DFT results

We ran r2SCAN-L on BaZnAl3 [I-4m2, #119] and found that its average volume per atom is 22.9 A^3/atom.
We ran HSE06 on LaYInCd [F-43m, #216] and found that its calculated bandgap energy is 0.00 eV.
When HfNb2WO10 [P4mm, #99] is calculated with HSE06, the average volume per atom is 14.4 A^3/atom.
When SiGe [R3, #146] (under 2.5 GPa pressure) is calculated with BLYP, the density of states within about 0.2 eV of the Fermi energy is 0.131 states/eV per atom.
When LiAgGa2Se3Te [P1, #1] is calculated with PET-MAD-S 1.6 (machine-learned potential), the average volume per atom is 25.5 A^3/atom.
We ran GGA-PBEsol on ScB4N5 [I-4m2, #119] (remark: without LO-TO splitting) and found that its highest phonon wavenumber at q = 0 (without LO–TO splitting) is 1112 cm^-1.
When Hf3SSe5 [R3, #146] is calculated with r2SCAN+D3(BJ), the reciprocal of the direction-averaged inverse hole effective mass is 0.347 mₑ.
We ran HSE06 on KO3At [R3c, #161] and found that its average volume per atom is 17.0 A^3/atom.
When Zr2Te4SeS [Pm, #6] is calculated with HSE06+D3(BJ) (remark: doubtful: the cells may differ in a second way, such as a distortion that only some of them made, so their differences needn't come from the stated change), the density of states within about 0.4 eV of the Fermi energy is 0.129 states/eV per atom and the ZrTe2S–ZrTe2Se mixing energy (P21/m endmembers as reference) is 0.480 meV per atom.
We ran HSE06 on B2 PdIn (biaxially strained by +2% in the (111) plane, cell otherwise fixed) (remark: without LO-TO splitting) and found that its highest phonon wavenumber at q = 0 (without LO–TO splitting) is 134 cm^-1.
We ran r²SCAN on Cs2KRbAu4Se4 [Imm2, #44] and found that its E_form is -0.87 eV atom⁻¹.
When Hg2Cd3S5 [R3m, #160] (lattice fixed to that of Hg2Zn3S5) is calculated with GW (G0W0 from r2SCAN), the calculated minimum vertical band gap is 1.398 eV.
When Cs2PdSe2 [Immm, #71] is calculated with GW (G0W0 from r2SCAN), the calculated minimum vertical band gap is 2.532 eV.
When Ga2AlBP4 [P3m1, #156] (+3% (10-10) biaxial strain) is calculated with GGA-PBEsol (remark: without LO-TO splitting), the highest phonon wavenumber at q = 0 (without LO–TO splitting) is 652 cm^-1.
When In2BiSbS6 [Pmn2_1, #31] (biaxially strained by +1.5% in the (100) plane, cell otherwise fixed) is calculated with evGW@r2SCAN, the calculated bandgap energy is 2.67 eV.
We ran HSE06 on chalcopyrite magnesium germanium phosphide (uniaxially strained by +1.6% along [001]) and found that its calculated minimum vertical band gap is 2.245 eV. Experiment gives unstrained MgGeP2 (sphalerite, F-43m) a band gap of 2.0 eV.
We ran HSE06 on AlGa2P2Sb [Cm, #8] and found that its calculated bandgap energy is 1.46 eV.
We ran r²SCAN on Li2SrGeS4 [I-42m, #121] and found that its lowest q = 0 optical phonon frequency ν_opt (minus sign if imaginary) is 107.3 cm^-1, its lattice thermal conductivity (κ_xx + κ_yy + κ_zz)/3 at 300 K is 3.277 W/mK, its 300 K lattice thermal conductivity (LTC) transverse to the c axis is 3.500 W/mK, its c-axis κ_lat at 300 K is 2.831 W/mK and its average lattice thermal conductivity of the isotopically pure crystal at 300 K is 3.319 W/mK.
We ran LDA on IrRhPt10 [I4/mmm, #139] (+3% (001) biaxial strain) and found that its density of states within about 0.4 eV of the Fermi energy is 1.513 states/eV per atom.
When Mg4RhNi [P4/mmm, #123] is calculated with SevenNet-l3i5 (machine-learned potential), the compression modulus is 52 GPa.
We ran HSE06 on ZrPtZn [Cmcm, #63] (remark: without LO-TO splitting) and found that its highest phonon wavenumber at q = 0 (without LO–TO splitting) is 219 cm^-1.
When 2H-YCuO2 [P63/mmc] (+1.6% uniaxial strain along [0001], other dimensions held) is calculated with MS-B86bl, the E(ε) − E(0) is 2.889 meV per atom and the applied uniaxial stress (σ > 0 for tension) is 4.302 GPa.
When CdHg3SeTe3 [R3m, #160] is calculated with PET-OMAD-S (machine-learned potential), the average volume per atom is 33.0 A^3/atom.
We ran PET-MAD-S 1.6 (machine-learned potential) on K2Na2SeTe [P4mm] and found that its C44 is 11.19 GPa, its Poisson's ratio (Hill) is 0.251, its aggregate compressional wave velocity V_P is 3.573 km/s, its S-wave velocity of the polycrystalline material is 2.061 km/s and its Debye temperature derived from elastic moduli is 215.5 K.